ωB97M-V/SMD//B3LYP-D4 with no outer waters gives aqueous [Ag(C3H4N2)(OH)] (linear, singlet, ligand bound by 1 ring N, protonated at ring N; ligand, in any protonation state: imidazole) a Wiberg index of the bond between silver and the ligand's endocyclic nitrogen of 0.28 and a Wiberg bond order of the Ag–hydroxide bond of 0.32.